Calculated properties

- CaCu2Ga [Pnma], (201) surface: r2SCAN work function Φ 3.58 eV
- (-111)-oriented ruthenium monophosphide surface [P-1, triclinic]: r2SCAN work function Φ 5.17 eV
- (10-17)-oriented LiAl₃ surface [R-3m, rhombohedral]: PBEsol work function Φ 3.73 eV
- (311)-oriented hafnium digermanide surface [Fddd, orthorhombic]: r2SCAN work function Φ 4.28 eV
- (20-21)-oriented TbScSe₂ surface [P-3m1, trigonal]: r2SCAN work function Φ 3.46 eV
- Ge2Te3 [R-3m], (01-18) surface: r2SCAN+rVV10 work function Φ 4.95 eV
- (30-31)-oriented LiScGe surface [P-62m, hexagonal]: r2SCAN work function Φ 3.60 eV
- (015)-oriented CsAu₂ surface [Immm, orthorhombic]: r2SCAN+rVV10 work function Φ 2.85 eV